Calculated properties

Task: estimate the PBEsol result for fluorine atoms randomly occupying rhodium lattice sites in Al1 Rh1 [Pm-3m] (c = 6.1/100 per lattice site, or 12% relative to Rh sites only) (remark: many defects may have changed form on relaxing).
Answer: typical spacing from one fluorine atom to the closest other fluorine atom 2.81 Å, typical interatomic distance from fluorine to the closest rhodium atom 2.65 Å, typical interatomic distance from fluorine to the closest aluminum atom 1.94 Å, typical spacing from one rhodium atom to the closest other rhodium atom 2.92 Å, typical interatomic distance from rhodium to the closest aluminum atom 2.54 Å and typical spacing from one aluminum atom to the closest other aluminum atom 2.91 Å